Simulation summary

cyclo[CH2CH2CHCHCH2CHCHCH]* + * → cyclo[CCH2CH2CHCHCHCH2CH]* + H* over Ir(100) by harmonic transition-state theory on RPBE//rev-vdW-DF2 → log₁₀ of the forward rate constant kf (s⁻¹) at 200 °C 6.7, log₁₀ of the forward rate constant kf (s⁻¹) at 300 °C 7.8, log₁₀ of the forward rate constant kf (s⁻¹) at 400 °C 8.6, log10 of the reverse rate constant in s⁻¹ at 300 °C, per site at unit coverages 5.8
N2O* → N2* + O* on Rh(111) with 1.3 hfac ligands per nm² preadsorbed, 1.57 nm² cell, hfac: hexafluoroacetylacetonate by harmonic transition-state theory on rev-vdW-DF2 (remark: this method missed its lab check on clean surfaces' barriers) → log₁₀ of the forward rate constant kf (s⁻¹) at 200 °C 12.3, log₁₀ of the forward rate constant kf (s⁻¹) at 300 °C 12.4, log₁₀ of the forward rate constant kf (s⁻¹) at 400 °C 12.5, log10 of the reverse rate constant in s⁻¹ at 300 °C, per site at unit coverages -11.1, log10 of the reactive sticking coefficient at 300 °C, neglecting site blocking by the layer -0.1
the reaction SiN(CH3)2* + H* → HN(CH3)2* + Si* on Si-terminated ZrSi2(021) (axes c < a < b) by harmonic transition-state theory on optB88-vdW//rev-vdW-DF2 (remark: the same calculation in rev-vdW-DF2 missed its lab check on barriers; the saddle is only one stage's, and another may be higher; DFT didn't follow the whole path) → log10 of the forward rate constant in s⁻¹ at 200 °C, per site at unit coverages -6.0, log10 of the forward rate constant in s⁻¹ at 300 °C, per site at unit coverages -2.9, log10 of the forward rate constant in s⁻¹ at 400 °C, per site at unit coverages -0.6, log10 of the reverse rate constant in s⁻¹ at 300 °C, per site at unit coverages 3.7
SiH3CH2CHCH2* fragmentation step giving CH2CHCH2* + SiH3* on a CoSi2(110) slab with an Co/Si mixed termination by harmonic transition-state theory on RPBE//rev-vdW-DF2 (remark: the path may rise further; it probably has a faster way to split; only an estimate, as no saddle converged) → log₁₀ of the forward rate constant kf (s⁻¹) at 200 °C -1.4, log₁₀ of the forward rate constant kf (s⁻¹) at 300 °C 1.0, log₁₀ of the forward rate constant kf (s⁻¹) at 400 °C 2.6, log10 of the reverse rate constant in s⁻¹ at 300 °C, per site at unit coverages -0.4, common logarithm of the reaction probability per molecule striking the surface from the gas at 300 °C -13.1
the reaction CH3CH(CH3)NH2* → CH3CH(CH3)NH* + H* on Al-terminated Ni2Al3(10-11) by harmonic transition-state theory on rev-vdW-DF2 (remark: this method missed its lab check on barriers) → log₁₀ of the forward rate constant kf (s⁻¹) at 200 °C 6.7, log₁₀ of the forward rate constant kf (s⁻¹) at 300 °C 7.8, log₁₀ of the forward rate constant kf (s⁻¹) at 400 °C 8.7, log10 of the reverse rate constant in s⁻¹ at 300 °C, per site at unit coverages -1.5, common logarithm of the reaction probability per molecule striking the surface from the gas at 300 °C 0.0
N2H4* + F* → NH2NH* + HF* on Ru(0001) (11.8 F/nm² precoverage), slab area 1.02 × 10⁻¹⁴ cm² per cell by harmonic transition-state theory on rev-vdW-DF2 (remark: this method missed its lab check on clean surfaces' barriers) → log10 of the forward rate constant in s⁻¹ at 200 °C, per site at unit coverages 2.4, log10 of the forward rate constant in s⁻¹ at 300 °C, per site at unit coverages 4.3, log10 of the forward rate constant in s⁻¹ at 400 °C, per site at unit coverages 5.6
reaction Mo((CH3)3CN)2(N(CH3)2)2* → Mo((CH3)3CN)2(N(CH3)2)* + N(CH3)2* on Mo(321) precovered with 7.8 O per nm², slab area 1.67 × 10⁻¹⁴ cm² per cell by harmonic transition-state theory on r2SCAN+rVV10//rev-vdW-DF2 (remark: the same calculation in rev-vdW-DF2 missed its lab check on clean surfaces' barriers; the layer rearranges into a higher form than its reference, and a lower one may exist; it may split as it lands; may be too fast, as any rise to the separated fragments isn't counted) → log₁₀ of the forward rate constant kf (s⁻¹) at 200 °C 6.9, log₁₀ of the forward rate constant kf (s⁻¹) at 300 °C 8.0, log₁₀ of the forward rate constant kf (s⁻¹) at 400 °C 8.8
H-transfer step from adsorbed CH2CHCH2 to the Pt(111) surface, CH2CHCH2* → CH2CCH2* + H* by harmonic transition-state theory on rev-vdW-DF2 (remark: this method missed its lab check on barriers) → log₁₀ of the forward rate constant kf (s⁻¹) at 200 °C 6.3, log₁₀ of the forward rate constant kf (s⁻¹) at 300 °C 7.6, log₁₀ of the forward rate constant kf (s⁻¹) at 400 °C 8.5, log10 of the reverse rate constant in s⁻¹ at 300 °C, per site at unit coverages 7.7
reaction HfH(NH2)CpCl2* → HfH(NH2)CpCl* + Cl* on Hf/N-terminated HfN(100) by harmonic transition-state theory on RPBE//rev-vdW-DF2 → log₁₀ of the forward rate constant kf (s⁻¹) at 200 °C 9.2, log₁₀ of the forward rate constant kf (s⁻¹) at 300 °C 9.7, log₁₀ of the forward rate constant kf (s⁻¹) at 400 °C 10.1, log10 of the reverse rate constant in s⁻¹ at 300 °C, per site at unit coverages 6.4
reaction Pt(CH3)3(Cp)* → Pt(CH2)(CH3)2(Cp)* + H* on Si-terminated PtSi(011) (axes b < a < c) precovered with 3.8 CH3 per nm², slab area 1.58 × 10⁻¹⁴ cm² per cell by harmonic transition-state theory on rev-vdW-DF2 (remark: this method missed its lab check on clean surfaces' barriers; may be too fast, as any rise to the separated fragments isn't counted) → log₁₀ of the forward rate constant kf (s⁻¹) at 200 °C -6.8, log₁₀ of the forward rate constant kf (s⁻¹) at 300 °C -3.1, log₁₀ of the forward rate constant kf (s⁻¹) at 400 °C -0.5, log10 of the reactive sticking coefficient at 300 °C, neglecting site blocking by the layer -9.5
reaction Al(CH3CH(CH2)CH3)3Cl* + Co(tmeda)Cl* → Co(CH3CH(CH2)CH3)(tmeda)Cl* + Al(CH3CH(CH2)CH3)2Cl* on Al/Co-terminated CoAl(110), tmeda: tetramethylethylenediamine by harmonic transition-state theory on r2SCAN+rVV10//rev-vdW-DF2 (remark: the same calculation in rev-vdW-DF2 missed its lab check on barriers; the energy of spin polarization is rev-vdW-DF2's; may be too high, as its change with spin is borrowed; only an estimate, as no saddle converged; the slab's lower magnetic state isn't used) → log10 of the forward rate constant in s⁻¹ at 200 °C, per site at unit coverages -11.3, log10 of the forward rate constant in s⁻¹ at 300 °C, per site at unit coverages -7.1, log10 of the forward rate constant in s⁻¹ at 400 °C, per site at unit coverages -4.2
reaction CoCp(CO)2* → Co(CO)2* + (Cp)* on Co/Si-terminated CoSi(100) precovered with 5.1 CH3 per nm², slab area 1.56 × 10⁻¹⁴ cm² per cell by harmonic transition-state theory on r2SCAN+rVV10//rev-vdW-DF2 (remark: the same calculation in rev-vdW-DF2 missed its lab check on clean surfaces' barriers; DFT didn't follow the whole path; the slab's lower magnetic state isn't used; may be too fast, as any rise to the separated fragments isn't counted) → log₁₀ of the forward rate constant kf (s⁻¹) at 200 °C -1.4, log₁₀ of the forward rate constant kf (s⁻¹) at 300 °C 1.2, log₁₀ of the forward rate constant kf (s⁻¹) at 400 °C 3.1, log10 of the reactive sticking coefficient at 300 °C, neglecting site blocking by the layer -1.9
reaction Ti(CH3CH(CH3)O)4* → Ti(CH3CH(CH3)O)3(CH3C(CH3)O)* + H* on Si-terminated C54-TiSi2(111) precovered with 8.8 Si per nm², slab area 1.82 × 10⁻¹⁴ cm² per cell by harmonic transition-state theory on optB88-vdW//rev-vdW-DF2 (remark: the same calculation in rev-vdW-DF2 missed its lab check on clean surfaces' barriers; the barrier may be too high, as the path starts above the reactants' lowest state; the search may have missed a lower arrangement of the layer; may be too fast, as any rise to the separated fragments isn't counted) → log₁₀ of the forward rate constant kf (s⁻¹) at 200 °C -3.9, log₁₀ of the forward rate constant kf (s⁻¹) at 300 °C -0.9, log₁₀ of the forward rate constant kf (s⁻¹) at 400 °C 1.2, common logarithm of the reaction probability per molecule striking the surface from the gas at 300 °C -4.4
the reaction Si3H8* → SiH3SiHSiH3* + H* on Ru/Si-terminated CsCl-type RuSi(110) precovered with 6.2 CO per nm², 0.97 nm² cell by harmonic transition-state theory on RPBE//rev-vdW-DF2 (remark: it may split as it lands; the barrier may be too high, as the path starts above the reactants' lowest state; the reactant is unbound in this method, so this means little) → log₁₀ of the forward rate constant kf (s⁻¹) at 200 °C 0.6, log₁₀ of the forward rate constant kf (s⁻¹) at 300 °C 2.8, log₁₀ of the forward rate constant kf (s⁻¹) at 400 °C 4.3
the reaction Si3H8* → SiH3SiH2* + SiH3* on Si-terminated TaSi2(10-12) precovered with 11.8 Si per nm², 1.53 nm² cell by harmonic transition-state theory on r2SCAN+rVV10//rev-vdW-DF2 (remark: the same calculation in rev-vdW-DF2 missed its lab check on clean surfaces' barriers) → log₁₀ of the forward rate constant kf (s⁻¹) at 200 °C 1.3, log₁₀ of the forward rate constant kf (s⁻¹) at 300 °C 3.1, log₁₀ of the forward rate constant kf (s⁻¹) at 400 °C 4.4, log10 of the reverse rate constant in s⁻¹ at 300 °C, per site at unit coverages -11.5, common logarithm of the reaction probability per molecule striking the surface from the gas at 300 °C -8.5
reaction Al(CH3CH(CH2)CH3)3Cl* + ZrCpCl2* → Al(CH3CH(CH2)CH3)2Cl* + Zr(CH3CH(CH2)CH3)CpCl2* on Al-terminated D023-ZrAl3(110) by harmonic transition-state theory on rev-vdW-DF2 (remark: this method missed its lab check on barriers) → log10 of the forward rate constant in s⁻¹ at 200 °C, per site at unit coverages -4.6, log10 of the forward rate constant in s⁻¹ at 300 °C, per site at unit coverages -1.8, log10 of the forward rate constant in s⁻¹ at 400 °C, per site at unit coverages 0.2, log10 of the reverse rate constant in s⁻¹ at 300 °C, per site at unit coverages 1.0